Calculated properties

| Crystal | Case | Method | Remark | Mean nearest-neighbour distance of bromine [Å] | Distance of Br from the ideal lattice position [Å] | net magnetic moment per dopant [μ_B] | Average nearest-neighbor distance of the replaced atom in the undoped crystal [Å] | Direction-averaged linear strain of the lattice at zero stress [%] | Eigenstrain along the c axis [%] |
|---|---|---|---|---|---|---|---|---|---|
| Br_Se-substituted γ-InSe (R3m) at an Br fraction of 6.25% on the Se site, 1.1×10²¹ cm⁻³ | bulk layered crystal, periodic array of neutral dopants, site beside 3 In (in its layer's upper half, along z), at the undoped r2SCAN+rVV10 lattice, site symmetry 3m | r2SCAN+rVV10 | not checked against measurements; another form is close in energy, and other methods may prefer it | 2.908 | 0.20 | 0.84 | 2.645 | 0.143 | 0.230 |